Computed values

Calculations on an ordered monolayer of the phosphonic acid C18H39O3P (R-PO(OH)2 → RPO3H* + H*, R = octadecyl, H* on a surface anion) on bare monoclinic WO3(001) (3.69 molecules per nm², 2 per cell) with rev-vdW-DF2 (remark: this kind of calculation missed its lab check; such changes were mostly too negative; protons moved, so the layer isn't quite the equation's product) yield a change in work function on coating (the step in the vacuum level, with no band bending) of -1.99 eV.
With HSE06 (partly with r²SCAN force constants) + T-matrix and Boltzmann transport, we obtain for interstitial lithium in cubic InAs (space group F-43m, no. 216) (BTE-RTA, T = 300 K, q = +1, n_def = 1e20 cm⁻³, carrier-phonon scattering not included) (remark: the same calculation in r2SCAN missed its lab check on dopants that give free carriers; the defect's scattering is probably a little low) a phonon frequency (below which 50% of the heat is carried) of 1.1 THz and a phonon mean free path (below which 50% of the heat is carried) of 460 nm.
With ωB97M-V//r²SCAN+rVV10, we obtain for the reaction Sr* + 2 F* + 2 Hacac(g) → Sr vacancy + Sr(acac)2(g) + 2 HF(g) at a top Sr atom (originally bonded to 7 F) on SrF₂(111) slab (periodic surface cell, 1.29 nm² in area) (remark: r2SCAN+rVV10 missed its lab check on which materials etch) an overall reaction energy per atom removed of 5.71 eV.
With HSE06 on r²SCAN geometries, we obtain for Be solute atom at an Ga lattice site near the I1 SF on (0001) of GaN (space group P6₃mc, no. 186) (net charge -1 e) (remark: not checked against measurements) a segregation energy (on the site nearest the fault plane, negative if bound, from the side of the polar fault on which the guest's energy is lower) of 0.086 eV and a segregation energy (on the lowest site near the fault, negative if bound, from the side of the polar fault on which the guest's energy is lower) of -0.003 eV.
With scalar-relativistic MP2, we obtain for a free pair of neutral rhodium and rhenium atoms (lowest electronic state found, unrestricted calculation) (remark: unlike r2SCAN's) a net number of unpaired spins (1.8 Å apart) of 2.
With DLPNO-CCSD(T)/CBS//B3LYP-D4 plus ωB97M-V/SMD solvation, we obtain for the aqueous SiH₂F-H + H2O reaction (Si-H cleavage) (associative route in pure H₂O, 3 explicit waters in addition to the reactants) (remark: this method missed its lab check) a Gibbs energy barrier at 25 °C (largest rise from the reactants or any minimum reached first) of 83.7 kJ/mol and a log10 of the Eyring rate per bond in s⁻¹ (25 °C, in pure water) of -1.9.
With r²SCAN on r²SCAN+rVV10 geometries, we obtain for a surface Al atom (bonded to 3 N, and to C of the adsorbate; 0.2 Å above the adsorbate-free surface's top heavy atom) beside reacted SiMe3(NMe2) (split into C4H12NSi (on Al and N) and CH3 (on Al)) on AlN(10-10) (clean surface) (adsorbate coverage of 1.08 per nm²) (remark: other products may be lower) a Bader charge of Al (ground state) of 2.37 e and a Bader charge of Al (with the core hole, counting its charge) of 2.55 e.
With r²SCAN+rVV10 on rescaled rev-vdW-DF2 geometries, we obtain for Ni/Si-terminated NiSi(111) with one Si atom 2.5 Å below the surface replaced by Cu (c > a > b cell setting) (remark: the same calculation in rev-vdW-DF2 missed its lab check on pure metals; run without spin, though it may be magnetic) a substitution energy (Cu taken from solid Cu, Si returned to solid Si) of 1.42 eV and a segregation energy (from the like site 4.9 Å deep, negative if this site is favored) of 0.14 eV.
With r2SCAN meta-GGA, we obtain for Sb on Si's site in 4H-SiC (space group P63mc) (4H polytype, hexagonal (h) Si site, charge +1) a displacement of Sb from the lattice site of 0.00 Å.
With r2SCAN meta-GGA, we obtain for an O atom (bonded to 2 In and 2 Zn; 3.09 Å from the defect) at interstitial H (charge +1; as a hydroxyl; nearest metals In at 2.6 Å, In at 2.6 Å, Zn at 2.7 Å, Zn at 2.8 Å and Zn at 3.0 Å) in amorphous In-Zn oxide (In:Zn = 2:1) (remark: not checked against measurements; a learned potential made the glass; includes a lasting rearrangement of the glass; without the cell's charged background, about 0.2 eV higher per unit of positive charge; with the core hole its sign may differ) an initial-state O 1s binding-energy shift (relative to its element's mean in the defect-free film) of -0.14 eV and an initial-state O 1s binding-energy shift (relative to the same atom without the defect) of -0.11 eV.
With ωB97M-V//r²SCAN+rVV10, we obtain for the reaction N-H* + SiMe3(NMe2) → N-SiMe3* + HNMe2 (SiMe3(NMe2) = (dimethylamino)trimethylsilane) on β-Si₃N₄(0001) with Si-H and NH surface densities of 6.0 and 6.0 nm⁻² (1.50 nm² of surface per supercell) (remark: not checked against measurements) a reaction energy (from the separated reactants to the adsorbed products) of -0.21 eV, a reaction energy (from the separated reactants to the separated products) of 0.15 eV and a desorption energy of the gaseous product of 0.36 eV.
Calculations on a surface Rh atom (bonded to 9 Rh, and to C and Al of the adsorbate; 0.2 Å above the adsorbate-free surface's top heavy atom) beside reacted AlMe2Cl (split into CH3AlCl (on Rh) and CH3 (on Rh)) on pristine rhodium (111) substrate (adsorbate coverage of 1.01 per nm²) with r²SCAN ΔSCF on r²SCAN+rVV10 geometries (remark: its lab check passed, but had no case like this; other products may be lower) yield a core-level Rh 3d5/2 binding energy (from the Fermi level, calibrated to one measured line) of 307.17 eV, a core-level Rh 3d5/2 binding-energy shift (relative to the substrate's own line) of -0.05 eV, an initial-state part of the Rh 3d5/2 shift (relative to the substrate's own line) of -0.32 eV and a final-state (screening) part of the Rh 3d5/2 shift (relative to the substrate's own line) of 0.27 eV.
Calculations on N at the Σ5 (310)[001] symmetric tilt grain boundary of Cu (fcc) (interstitially segregated, 4.95 solute atoms per square nanometre) with r²SCAN + Landauer transport (remark: this method missed its lab check on pure metals' clean boundaries; may not be converged) yield a specific resistance added to the clean boundary's of 0.8 fΩ m², a specific resistance of 0.952 fΩ m², a mean electron reflection probability of 52.1 % and a Landauer conductance per area of 0.5474 ×10¹⁵ S/m².
Calculations on a surface Mo atom (bonded to 10 Mo, and to 2 F of the adsorbate; level with the adsorbate-free surface's top heavy atom; one of 4 alike) beside reacted SF6 (split into S (on Mo) and 6 × F (on Mo)) on pristine molybdenum (110) substrate (adsorbate coverage of 0.89 per nm²) with PBEsol ΔSCF on r²SCAN+rVV10 geometries (remark: its lab check passed, but had no case like this; other products may be lower) yield a core-level Mo 3d5/2 binding energy (from the Fermi level, calibrated to one measured line) of 227.97 eV and a core-level Mo 3d5/2 binding-energy shift (relative to the substrate's own line) of 0.08 eV.
With a collision-limit estimate on ωB97M(2)//PBE0-D3(BJ), we obtain for the gas-phase reaction Mn(acac)2 → Mn(acac) + acac (acac: acetylacetonato) (remark: not checked against measurements) a log10 of an upper bound on the high-pressure rate constant in s⁻¹ (200 °C) of -27.8, a log10 of an upper bound on the high-pressure rate constant in s⁻¹ (300 °C) of -19.3 and a log10 of an upper bound on the high-pressure rate constant in s⁻¹ (400 °C) of -13.4.
With ωB97M-V//ωB97X-D3(BJ), we obtain for the gas-phase ion-pair formation e⁻ + SiMeI2 → SiMeI⁺ + I⁻ + e⁻ (remark: not checked against measurements) a thermochemical threshold energy at 0 K of 7.13 eV.